| Compound | Symmetry | Case | experiment | Theory | Remark | Photon energy at which the absorption coefficient reaches 10 μm⁻¹ [eV] | Reflectance at 589 nm [%] | Optical constant n at 589 nm | Extinction coefficient k at 589 nm | Optical constant n at 193 nm | Extinction coefficient k at 193 nm |
|---|---|---|---|---|---|---|---|---|---|---|---|
| Al2GaB2P5 | R3m | - | - | evGW0@r2SCAN | - | 3.744 | 25.22 | 3.018 | 0.001 | 2.987 | 3.560 |
| CuAu-type copper indium disulfide | - | +1.6% biaxial strain in the (001) plane | unstrained CuInS2 (chalcopyrite, I-42d): refractive index 2.6 | HSE06 | - | 2.801 | 20.21 | 2.618 | 0.187 | 2.405 | 1.454 |
| Ge2SeTe | Cm | - | - | HSE06 | - | 1.597 | 45.21 | 4.889 | 1.006 | 0.996 | 2.478 |
| MnCu2SiSSe3 | Cm | - | - | PBEsol | - | 1.746 | 36.82 | 3.699 | 1.158 | 2.171 | 1.738 |
| LiLa2RuO6 | P21/c | +1.2% biaxial strain in the (001) plane | - | PBEsol | - | 1.900 | 32.51 | 3.275 | 1.065 | 2.283 | 1.298 |
| Sb2S2Se | Immm | - | - | HSE06 | doubtful | 0.866 | 53.46 | 5.013 | 2.632 | 0.917 | 1.526 |
| indium(II) oxide | P4_12_12 | - | - | PBEsol | - | 2.659 | 18.66 | 2.521 | 0.000 | 1.264 | 1.246 |
| Zn2Cd2MgO5 | I-4m2 | -0.8% biaxial strain in the (001) plane | - | PBEsol | - | 2.145 | 14.41 | 2.095 | 0.461 | 2.016 | 0.611 |
| TlAuI4 | C2/m | at 2 GPa | - | HSE06 | - | 1.603 | 35.49 | 2.822 | 1.700 | 1.808 | 1.840 |
| NbTaBa4Li6N8 | C2 | - | - | r²SCAN | - | 3.170 | 19.57 | 2.587 | 0.000 | 2.144 | 1.669 |
| Zn3S2Se | P-4m2 | - | - | r²SCAN | - | 3.677 | 19.84 | 2.606 | 0.000 | 2.759 | 2.539 |
| AlAgGeS4 | P1 | - | - | PBE0 | - | 3.639 | 17.70 | 2.452 | 0.025 | 2.557 | 1.142 |